Computed values

Crystal  Symmetry  Case  Theory  Remark  Result
silicon  -  N-Ge pair ($\mathrm{N_{i}}$–$\mathrm{Ge_{Si}}$), defect charge of -1  r2SCAN  such values missed their lab check; one k-point can split like atoms by about 0.3 eV; the frozen core may make Si's shifts 10 to 20% too large  initial-state ΔBE(Si 2p) vs. defect-free crystal (single atom at r = 3.6 Å from defect center) -0.56 eV; initial-state ΔE$_{B}$(Si 2p), defective minus perfect crystal, for a single atom 3.7 Å from the defect centre (lower signed value of 2 site types there) -0.49 eV; Si 2p BE shift vs. defect-free bulk in the initial-state approximation (single atom 3.7 Å from the defect centre, higher-valued of 2 environments at this distance) -0.21 eV; initial-state ΔBE(Si 2p) vs. defect-free crystal (single atom at r = 4.4 Å from defect center) -0.59 eV; initial-state ΔBE(Si 2p) vs. defect-free crystal (single atom at r = 4.5 Å from defect center) -0.26 eV; initial-state ΔBE(Si 2p) vs. defect-free crystal (single atom at r = 4.6 Å from defect center) -0.22 eV
beta-Si3N4  P63/m  O on N's site next to a vacancy of Si, charge -3, on the N site with 3 Si at 1.73 Å  r2SCAN  such values missed their lab check; the frozen core may make Si's shifts 10 to 20% too large  initial-state ΔE$_{B}$(Si 2p), defective minus perfect crystal, for a single atom 2.2 Å from the defect centre (lower signed value of 2 site types there) -1.07 eV; Si 2p BE shift vs. defect-free bulk in the initial-state approximation (single atom 2.2 Å from the defect centre, higher-valued of 2 environments at this distance) -1.01 eV; initial-state chemical shift of the Si 2p binding energy with respect to the defect-free host, averaged over 2 atoms located 3.0 Å from the center of the defect -2.40 eV; initial-state ΔBE(Si 2p) vs. defect-free crystal (single atom at r = 3.4 Å from defect center) -2.29 eV; initial-state chemical shift of the Si 2p binding energy with respect to the defect-free host, averaged over 2 atoms located 3.7 Å from the center of the defect -2.35 eV
4H-silicon carbide  -  N-Cl pair (NC–ClC), polytype 4H, defect charge 0, C position with 4-fold Si coordination at 1.88-1.90 Å  r2SCAN  such values missed their lab check; the frozen core may make Si's shifts 10 to 20% too large  initial-state ΔBE(Si 2p) vs. defect-free crystal (single atom at r = 3.9 Å from defect center) -0.68 eV
alpha-quartz silica  No. 154  F-Zr pair ($\mathrm{F_{i}}$–$\mathrm{Zr_{Si}}$), defect charge of -1  r2SCAN  such values missed their lab check  initial-state ΔBE(Si 2p) vs. defect-free crystal (single atom at r = 3.0 Å from defect center) -1.37 eV; initial-state ΔBE(O 1s) vs. defect-free crystal (single atom at r = 3.1 Å from defect center) -0.74 eV; initial-state ΔE$_{B}$(O 1s), defective minus perfect crystal, for a single atom 3.2 Å from the defect centre (lower signed value of 2 site types there) -0.99 eV; O 1s BE shift vs. defect-free bulk in the initial-state approximation (single atom 3.2 Å from the defect centre, higher-valued of 2 environments at this distance) -0.93 eV; initial-state ΔBE(Si 2p) vs. defect-free crystal (single atom at r = 3.3 Å from defect center) -0.76 eV; initial-state ΔBE(O 1s) vs. defect-free crystal (single atom at r = 3.4 Å from defect center) -0.81 eV
sinoite (disilicon dinitride oxide)  -  P-F pair (PSi–FO), defect charge of -2  r2SCAN  such values missed their lab check; the frozen core may make Si's shifts 10 to 20% too large  initial-state ΔE$_{B}$(Si 2p), defective minus perfect crystal, for a single atom 2.7 Å from the defect centre (lower signed value of 2 site types there) -1.89 eV; Si 2p BE shift vs. defect-free bulk in the initial-state approximation (single atom 2.7 Å from the defect centre, higher-valued of 2 environments at this distance) -1.40 eV; initial-state ΔBE(Si 2p) vs. defect-free crystal (single atom at r = 3.0 Å from defect center) -1.62 eV; initial-state ΔE$_{B}$(Si 2p), defective minus perfect crystal, for a single atom 3.1 Å from the defect centre (lower signed value of 2 site types there) -2.31 eV; Si 2p BE shift vs. defect-free bulk in the initial-state approximation (single atom 3.1 Å from the defect centre, higher-valued of 2 environments at this distance) -1.46 eV; initial-state ΔBE(Si 2p) vs. defect-free crystal (single atom at r = 3.2 Å from defect center) -2.22 eV
zinc-blende SiGe  -  Y replacing Si (YSi), atomically ordered alloy, defect with charge q = -1  r2SCAN  such values missed their lab check; one k-point can split like atoms by about 0.3 eV; the frozen core may make Si's shifts 10 to 20% too large  initial-state chemical shift of the Si 2p binding energy with respect to the defect-free host, averaged over 3 atoms located 2.5 Å from the center of the defect -0.22 eV; average initial-state Si 2p core-level shift (CLS, binding-energy scale) from pristine bulk for 2 atoms in the shell 4.6 Å from the defect center, lower in value of the shell's 2 environments -0.30 eV; initial-state ΔE$_{B}$(Si 2p) w.r.t. perfect crystal (avg. of 3 atoms at r = 4.6 Å from defect center, higher-valued of 2 site types at this r) -0.13 eV; initial-state chemical shift of the Si 2p binding energy with respect to the defect-free host, averaged over 2 atoms located 6.2 Å from the center of the defect -0.30 eV